Simulation summary

Calculations on C adatom on Si-precovered (13.7 per nm²), Si-terminated NbSi2(10-12) (1.53 nm² cell) with rev-vdW-DF2 (remark: the layer has a lower arrangement that the search missed) yield a net Bader charge on the adsorbate of -2.62 e, a work function change on adsorption of -0.05 eV and a highest harmonic wavenumber of the adsorbate of 738 cm-1.